| compound | case | theory | average Li–As bond length (4 bonds of the defect Li, 64-site supercell, single k-point) [Å] |
|---|---|---|---|
| ZB GaAs | Li$_{Ga}$, charge -2, Td symmetry | HSE06 at r2SCAN's lattice | 2.406 |